Calculated properties

crystal, symmetry, case, measured, functional, remark, result
Heusler Ni₂MnSb, #225, "(110) surface, t_film = 8.3 Å", -, LDA, -, DOS within ~0.2 eV of E_F 0.617 states/eV per atom; electron spin polarization in an energy window around E_F -6.95 %; maximum local spin moment 3.632 μB
MoNb₂CN₂, #187, "(11-20) surface, t_film = 4.4 Å", -, GGA-PBE, -, DOS within ~0.2 eV of E_F 0.794 states/eV per atom
PtAs₂, #12, "(001) surface, t_film = 5.5 Å", -, GGA-PBEsol, -, DOS within ~0.2 eV of E_F 0.331 states/eV per atom
CdSrSi₃, #107, "(100) surface, t_film = 9.3 Å", -, GGA-PBEsol, doubtful, DOS within ~0.2 eV of E_F 0.484 states/eV per atom
EuTe, #225, "(001) surface, t_film = 6.4 Å", -, LDA, doubtful, DOS within ~0.2 eV of E_F 0.512 states/eV per atom; electron spin polarization in an energy window around E_F 90.65 %
CdCu₂La₂, #65, "(100) surface, t_film = 8.7 Å", -, GGA-PBE, -, DOS within ~0.2 eV of E_F 1.039 states/eV per atom
Re₄KRbAs₄, #12, -, -, LDA, -, DOS within ~0.2 eV of E_F 0.508 states/eV per atom
HfTe₂, #164, -, -, r²SCAN, -, DOS within ~0.2 eV of E_F 0.225 states/eV per atom; mean Fermi velocity ⟨v_F⟩ 4.697 10⁵ m/s
NiGe, -, "slab cut parallel to the (100) plane, thickness ~8 Å, Si replacing the outermost Ge atoms", -, GGA-PBE, -, DOS within ~0.2 eV of E_F 0.527 states/eV per atom
SnAuCu, #139, -, -, GGA-PBEsol, -, DOS within ~0.2 eV of E_F 0.298 states/eV per atom
AlRu₂Ta, #123, "(110) surface, t_film = 6.6 Å", -, LDA, -, DOS within ~0.2 eV of E_F 0.788 states/eV per atom
Ge₄SiC₃, #156, "(11-20) surface, t_film = 5.0 Å", -, PW91, -, DOS within ~0.2 eV of E_F 0.268 states/eV per atom
PdPtSbBi, #156, "(11-20) surface, t_film = 6.3 Å", -, BLYP, -, DOS within ~0.2 eV of E_F 0.519 states/eV per atom
L10 FeNi, #123, -, "Fe0.5Ni0.5 (alloy, Fm-3m): ordered moment = 2.6 μB (for Fe, neutron diffraction and magnetometry)", GGA-PBEsol, -, DOS within ~0.2 eV of E_F 0.626 states/eV per atom; mean Fermi velocity ⟨v_F⟩ 4.536 10⁵ m/s; electron spin polarization in an energy window around E_F -27.58 %; maximum local spin moment 2.530 μB
CaBi2, Cmcm, "(001) surface, 11.3 Å film", -, r²SCAN, -, DOS within ~0.2 eV of E_F 0.606 states/eV per atom
Cr₂SbBr₂I, #25, -, -, r²SCAN, doubtful, DOS within ~0.2 eV of E_F 0.370 states/eV per atom
HfNbO4, Pmmn, "(100) surface, 5.4 Å film", -, PW91, -, DOS within ~0.2 eV of E_F 0.312 states/eV per atom
MnNa₂N₂, #164, "(11-20) surface, t_film = 7.4 Å", -, GGA-PBEsol, -, DOS within ~0.2 eV of E_F 0.327 states/eV per atom; electron spin polarization in an energy window around E_F -53.63 %; maximum local spin moment 2.188 μB
TiHfSe₂Te₂, #6, "2D sheet, 2-layer-thick film", -, r2SCAN+rVV10, -, DOS within ~0.2 eV of E_F 0.267 states/eV per atom
Hg₂PBr, #160, "2D sheet, thickness 1 layer", -, LDA, -, DOS within ~0.2 eV of E_F 0.130 states/eV per atom
NbTaC₂, #166, -, -, r²SCAN, -, DOS within ~0.2 eV of E_F 0.327 states/eV per atom; mean Fermi velocity ⟨v_F⟩ 7.535 10⁵ m/s
ZrGeSb, P4/nmm, "(101) surface, 13.8 Å film", -, LDA, -, DOS within ~0.2 eV of E_F 0.355 states/eV per atom
TaN, -, "(10-10) film, about 8 Å thick, with W for the outermost Ta", -, GGA-PBE, -, DOS within ~0.2 eV of E_F 0.750 states/eV per atom
Ni2InBi, Pmn21, "(100) surface, 8.0 Å film", -, GGA-PBEsol, -, DOS within ~0.2 eV of E_F 0.649 states/eV per atom
PtFeSi₄, #166, "(11-20) surface, t_film = 3.8 Å", -, GGA-PBE, doubtful, DOS within ~0.2 eV of E_F 0.553 states/eV per atom
TiCrN₂, #123, "(110) surface, t_film = 6.2 Å", -, GGA-PBEsol, -, DOS within ~0.2 eV of E_F 0.515 states/eV per atom; electron spin polarization in an energy window around E_F 42.83 %; maximum local spin moment 2.684 μB
rutile WO₂, #136, -, -, LDA, -, DOS within ~0.2 eV of E_F 0.238 states/eV per atom
CuNi₃Pt₂, -, "slab cut parallel to the (001) plane, film thickness ca. 12 Å, Miller indices {101} in the underlying tetragonal lattice, Pd substitution at the outermost Ni positions", -, GGA-PBEsol, doubtful, DOS within ~0.2 eV of E_F 1.453 states/eV per atom
RhRu₂, #12, "(001) surface, t_film = 12.3 Å", -, GGA-PBEsol, -, DOS within ~0.2 eV of E_F 1.147 states/eV per atom
B2 RuSc, #221, -, -, PW91, -, DOS within ~0.2 eV of E_F 0.949 states/eV per atom; mean Fermi velocity ⟨v_F⟩ 5.019 10⁵ m/s
Mo₂W, #69, "(001) surface, t_film = 6.7 Å", -, WC, -, DOS within ~0.2 eV of E_F 0.940 states/eV per atom
BaSi, Cmcm, "(100) surface, 10.1 Å film", -, GGA-PBE, -, DOS within ~0.2 eV of E_F 0.719 states/eV per atom